Calculated properties

MS0 predicts that the RuWTi$_{2}$(110) surface [P4/mmm, tetragonal] (8.7 Å thick) has a DOS near E$_{F}$ (about ±0.2 eV) of 1.212 states/eV per atom. r²SCAN predicts that Ru5Rh [R32] has a DOS near E$_{F}$ (about ±0.2 eV) of 0.868 states/eV per atom. GGA-PBEsol gives SnTmMg [I4/mmm, tetragonal] a volume of 25.4 Å³ per atom. PBEsol+SOC predicts that a neutral F interstitial in CsGeO6I [P312] (27-atom cell) has a net spin magnetic moment per cell of 0.998 μB, a highest spin moment of any atom of 0.420 μB and a magnitude of the largest atomic orbital magnetic moment of 0.001 μB. SG4 predicts that a film with its surfaces parallel to the (100) planes of MoTa$_{7}$ (roughly 9 Å in thickness, a {110} face of the cubic parent, outermost molybdenum substituted with chromium) has a DOS near E$_{F}$ (about ±0.2 eV) of 1.151 states/eV per atom. r²SCAN+rVV10 predicts that the PbB$_{2}$Se$_{4}$(100) surface [I422, tetragonal] (14.8 Å thick) has an E$_{surf}$ of 0.38 J m⁻². PET-OMat-S (machine-learned potential) gives a neutral Mg interstitial in Mg2Cd2S3Se [Cm] (32-atom cell, from the pure elements) a ΔE$_{f}$ of 1.14 eV. HSE predicts that a film with its surfaces parallel to the (110) planes of Pd$_{2}$ScY (thickness ~7 Å, Pt replacing the outermost Pd atoms) has a work function φ of 3.38 eV. r²SCAN predicts that $\mathrm{Ir_{Si}}$ in ε-iron monosilicide [P2$_{1}$3, cubic] (12.5% Ir-doped) has a cell parameter a of 4.524 angstrom, a mean distance between the dopant and its 13 nearest neighbours of 2.606 angstrom and a relative change in volume per atom of 8.442 %. PET-OMat-S (machine-learned potential) gives RhMnTiGe [F$\bar{4}$3m, cubic] an enthalpy of formation of -0.59 eV atom⁻¹. HISS predicts that a film with its surfaces parallel to the (100) planes of MoZrHf (thickness ~8 Å, Sc replacing the outermost Zr atoms) has a calculated band gap of 0.00 eV. HSE03 predicts that neutral $\mathrm{O_{i}}$ in Pt$_{3}$Sr [R$\bar{3}$m, rhombohedral] (36 atoms/cell) has a DOS near E$_{F}$ (about ±0.4 eV) of 0.444 states/eV per atom.